O$_{2}$Zr (#29) (polar orthorhombic structure, axes b < c < a, in tension along [010], other stresses relaxed) was studied in r2SCAN, where its interatomic distance of the most elongated Zr-O neighbor pair at 12.5% strain in tension equals 2.248 Å, its interatomic distance of the most elongated Zr-O neighbor pair at 13.8% strain in tension equals 2.306 Å, its interatomic distance of the most elongated Zr-O neighbor pair at 15% strain in tension equals 2.372 Å, its interatomic distance of the most elongated Zr-O neighbor pair at 16.2% strain in tension equals 2.458 Å and its interatomic distance of the most elongated Zr-O neighbor pair at 17.5% strain in tension equals 2.568 Å.